Calculated properties

Sr4BaS5 (I4/mmm) / AM05 / ΔH_f -2.09 eV atom⁻¹
ordered Rb₀.₅Na₀.₅LiS (P4mm) / r²SCAN+D3(BJ) / ΔH_f -1.43 eV atom⁻¹
ordered MgSe₀.₂₅Te₀.₇₅ (Pmn2₁) / DFT (PBEsol) / ΔH_f -0.92 eV atom⁻¹
Ag₂CdGeSe₂S₂ (C2) / r2SCAN meta-GGA / ΔH_f -0.41 eV atom⁻¹
KAgAl₂S₄ (I4̄2m) / DFT-LDA / ΔH_f -0.99 eV atom⁻¹
LaTiCu2Ga (I-4m2) / HSE06 hybrid DFT / ΔH_f -0.23 eV atom⁻¹
GaPSSe₃ (P1) / r2SCAN meta-GGA / ΔH_f -0.40 eV atom⁻¹
Sr2HfAlO6 (Fm-3m) / DFT-LDA / ΔH_f -3.42 eV atom⁻¹
Cs₂AlCl₅ (P4/mmm) / PBEsol+D3(BJ) / ΔH_f -2.16 eV atom⁻¹
Sr₄Sb₂O (I4mm) / DFT (PBEsol) / ΔH_f -1.62 eV atom⁻¹
Rh₃CuNi₄ (P4/mmm) / SCAN (remark: doubtful: it includes the strain energy of another functional's geometry) / ΔH_f 0.05 eV atom⁻¹
Cd₂MgS₃ (P6₃mc) / WC (remark: doubtful: it includes the strain energy of another functional's geometry) / ΔH_f -0.90 eV atom⁻¹